- α-Al2O3 (space group R-3c), Cl on O's site next to Ga on Al's site, charge 0, spin 1/2, about C1 symmetry, nucleus: Al with 5 O at 1.78 to 2.00 Å and 1 Cl at 2.13 Å, 4.18 Å from the atom with the most spin: HSE06 (remark: this charge is never the stable one; the isotropic part lacks core polarization) smallest-magnitude principal component of A(²⁷Al) 11.0 MHz, intermediate-magnitude principal value of the ²⁷Al hyperfine tensor 11.2 MHz, largest-magnitude principal component of A(²⁷Al) 13.1 MHz
- wurtzite AlN (space group P63mc), Ge on Al's site next to Mg on Al's site, charge -1, spin 1/2, about C1 symmetry, nucleus: Al with 4 N at 1.83 to 1.91 Å, 3.21 Å from the atom with the most spin: HSE06 (remark: this charge is never the stable one; rough, as it's sensitive to the k-mesh; the isotropic part lacks core polarization) smallest-magnitude principal component of A(²⁷Al) 11.0 MHz, intermediate-magnitude principal value of the ²⁷Al hyperfine tensor 11.5 MHz, largest-magnitude principal component of A(²⁷Al) 15.5 MHz